We ran r2SCAN+rVV10 on orthorhombic CsKSe3 in Cmc21, orthorhombic and found that its computed smallest valence-to-conduction band separation at the same k-point is 0.99 eV.